Computed values

Crystal	Symmetry	Case	Method	Result
NiSc	R-3m, rhombohedral	-	GGA-PBEsol	B0 120 GPa
ScYF6	Fm-3m, cubic	-	PET-MAD-S 1.6+D3(BJ) (machine-learned potential)	lowest optical phonon frequency at Γ (imaginary shown as negative) -47.28 1/cm
GaTi2N	R3m, rhombohedral	-	GGA-PBEsol	room-temperature resistivity 22.2 μΩ-cm
GaIn3As4	Pmm2, orthorhombic	-	r²SCAN	unit cell dimension a 4.236 Å; unit cell dimension b 8.491 Å; cell length c 5.998 Å; density 5.495 g cm⁻³; average nearest-neighbor distance 2.552 Å
IrAgRb2Cl6	I4/m, tetragonal	-	HSE06	E_f -1.25 eV atom⁻¹
BiRh2Mn2Sb	P-4m2, tetragonal	-	r²SCAN+rVV10	calculated band gap 0.00 eV
ReTiB2	Amm2	-	HSEsol	DOS near EF (about ±0.2 eV) 0.319 states/eV per atom; Fermi velocity averaged over the Fermi surface 6.029 10⁵ m/s
ZnAgNi2	P4/mmm, tetragonal	at 6 GPa	r²SCAN	mean atomic volume 12.2 Å³ per atom